According to r2SCAN+U, Mn3AlO6 (P-1) has an average Bader charge of Mn of 1.81 e, an average Bader charge of Al of 2.56 e and an average Bader charge of O of -1.33 e.
At the r²SCAN level, HfRuRhSn (I-4m2) shows an average Bader charge of Hf of 1.67 e, an average Bader charge of Ru of -1.00 e, an average Bader charge of Rh of -1.02 e and an average Bader charge of Sn of 0.35 e.